Within TM, ScAgNiGa in P-6m2 is found to have a N(E) within ~0.2 eV of E_F of 0.521 states/eV per atom.
Within HSE, Ag7Cu in Fmmm is found to have a N(E) within ~0.2 eV of E_F of 0.250 states/eV per atom.
Within GGA-PBEsol, MgZrPdAg in F-43m is found to have a N(E) within ~0.2 eV of E_F of 0.775 states/eV per atom, a Fermi velocity averaged over the Fermi surface of 4.005 10⁵ m/s, a Hill shear modulus of 34.44 GPa, a Young's modulus E in the Hill approximation of 94.21 GPa, a stiffness matrix element C11 of 148.4 GPa and a stiffness matrix element C12 of 104.0 GPa.
Ni2Cu4Al in R3m (-0.8% biaxial strain in the (0001) plane) was studied in HSE03, where its N(E) within ~0.2 eV of E_F equals 0.297 states/eV per atom and its largest single-site spin moment (m_max) equals 1.077 μB.
Within GGA-PBEsol, Pb2ZnNSb in P2_1/m (remark: doubtful) is found to have a N(E) within ~0.2 eV of E_F of 0.343 states/eV per atom.
Within r²SCAN, Zn4Pd2GaAl in P-6m2 is found to have a N(E) within ~0.2 eV of E_F of 0.216 states/eV per atom.
Within GGA-PBEsol, NbFe3Te4 in P-43m (remark: doubtful) is found to have a N(E) within ~0.2 eV of E_F of 1.061 states/eV per atom.
Within HSE06+D3(BJ), NbSSe in R3m is found to have a N(E) within ~0.2 eV of E_F of 0.701 states/eV per atom.